Ba3SnN (P63/mmc) was studied in r²SCAN+rVV10, where its volume dependence of the magnetic moment, ∂ln m/∂ln V equals 1.28 and its bulk modulus equals 25.2 GPa.

Within DFT (r2SCAN), DyGa (Cmcm, no. 63) (remark: 4f moments left out) is found to have a volume dependence of the magnetic moment, ∂ln m/∂ln V of -0.43 and a bulk modulus of 73.6 GPa.

η-carbide W$_{6}$Co$_{6}$C was studied in DFT (r2SCAN), where its volume dependence of the magnetic moment, ∂ln m/∂ln V equals 1.63 and its bulk modulus equals 292 GPa.

CeCrB$_{4}$ (Pbam, no. 55) was studied in DFT (r2SCAN), where its volume dependence of the magnetic moment, ∂ln m/∂ln V equals 3.06 and its bulk modulus equals 196 GPa.

Within DFT (r2SCAN), ZrMnAl (Imma, no. 74) is found to have a volume dependence of the magnetic moment, ∂ln m/∂ln V of 1.17 and a bulk modulus of 90.1 GPa.

Within DFT (r2SCAN), Y4Co7Si6 (Im-3m) is found to have a volume dependence of the magnetic moment, ∂ln m/∂ln V of 3.78 and a bulk modulus of 121 GPa.

Within DFT (r2SCAN), Nb2Mn3Fe (P63/mmc) is found to have a volume dependence of the magnetic moment, ∂ln m/∂ln V of 2.31 and a bulk modulus of 139 GPa.

MnPd7 (Fm-3m) was studied in DFT (r2SCAN), where its volume dependence of the magnetic moment, ∂ln m/∂ln V equals 0.35 and its bulk modulus equals 174 GPa.